SevenNet-0 (machine-learned potential) run on TiO2 [P3_221, trigonal] finished: formation energy = -3.05 eV/atom [experimental value: TiO2 (rutile, P42/mnm): formation enthalpy -945 kJ/mol (298.15 K)]
PET-OMat-S (machine-learned potential) run on Zr3VB4 [Pm, monoclinic] finished: volume = 12.5 Å³/atom
PBE+D3(BJ) run on Ga4TeSe3 [P3m1, trigonal], under biaxial strain of -1% in the (0001) plane finished: lowest optical phonon at the zone centre (negative if imaginary) = 18.59 cm⁻¹
MACE-MPA-0 (machine-learned potential) run on Co2HfGa2 [I4/mmm, tetragonal] (remark: without LO-TO splitting) finished: highest zone-center phonon = 292 cm-1
DFT-PBEsol run on As4Se3S3, nanosheet (remark: doubtful) finished: electron affinity = 3.74 eV
DFT (LDA) run on InGaSc2N4 [Pm, monoclinic] finished: volume = 13.4 Å³/atom
PBEsol+SOC run on Sn3S2Se4, nanosheet, biaxial strain ε∥ = -0.8% (remark: doubtful) finished: ionization potential = 5.81 eV
DFT-r2SCAN run on BaTiO3 [Amm2, orthorhombic], under biaxial strain of +1.2% in the (100) plane finished: calculated smallest direct gap = 3.213 eV [experimental value: unstrained BaTiO3 (tetragonal, P4mm): smallest direct gap 3.05 eV (single crystal, 298 K, from k^2 extrapolation, optical absorption edge)]